Computed values

InF3 [#167] (evaluated at temperature T = 300 K) was studied in r2SCAN, where its lattice thermal conductivity κL of an individual 100 nm crystallite along the a axis equals 3.5 W m⁻¹ K⁻¹, its lattice contribution to the thermal conductivity along b within one grain of size 100 nm equals 3.5 W m⁻¹ K⁻¹ and its lattice contribution to the thermal conductivity along c within one grain of size 100 nm equals 5.0 W m⁻¹ K⁻¹.

Within r2SCAN, SrGeP2O8 [#15] (evaluated at temperature T = 300 K) is found to have a median group speed of heat-carrying modes in the direction of best heat conduction of 2.5 km s⁻¹ and a median lifetime of phonons carrying heat along the best-conducting direction of 4.4 ps.

Within r2SCAN, TiScSbO6 [#163] is found to have a total (electronic + ionic) dielectric constant of 27.6.

Within r2SCAN, SnAg2SrS4 [#23] (remark: signs depend on the cell's orientation) is found to have a piezoelectric coefficient d14 of -9.6 pC/N, a piezoelectric coefficient d25 of -3.1 pC/N and a piezoelectric coefficient d36 of -0.1 pC/N.

Within r2SCAN+U, FeBiO3 [#15] (evaluated at temperature T = 300 K) is found to have a median mean free path of heat carriers of 6.7 nm, a median vg of heat-carrying phonons of 2.0 km s⁻¹ and a median τph (heat carriers) of 4.4 ps.

Holes in Hg2Ag2BaO4 [#125] was studied in HSE06 + spin-orbit coupling, where its Seebeck coefficient at 900 K and a carrier concentration of 1e+18 cm⁻³ equals 708 μV/K, its Seebeck coefficient at 900 K and a carrier concentration of 1e+19 cm⁻³ equals 510 μV/K, its Seebeck coefficient at 900 K and a carrier concentration of 1e+20 cm⁻³ equals 315 μV/K and its Seebeck coefficient at 900 K and a carrier concentration of 1e+21 cm⁻³ equals 142 μV/K.

Sn2Zn2SbP3 [#5] was studied in r2SCAN+rVV10, where its √⟨u_a²⟩ of Zn at 298 K equals 0.107 Å, its rms displacement of Zn along the b axis at 298 K equals 0.109 Å, its u_rms,∥c(Zn, 298 K) equals 0.108 Å, its √⟨u_a²⟩ of Sn at 298 K equals 0.093 Å, its rms displacement of Sn along the b axis at 298 K equals 0.096 Å and its u_rms,∥c(Sn, 298 K) equals 0.095 Å.

Within r2SCAN + spin-orbit coupling, electrons in BeCd3Te4 [#215] is found to have a maximum PF/τ at room temperature of 1.4 ×10¹⁰ W/(m K² s), a maximum PF/τ at 600 K of 6.1 ×10¹⁰ W/(m K² s) and a maximum PF/τ at 900 K of 18 ×10¹⁰ W/(m K² s).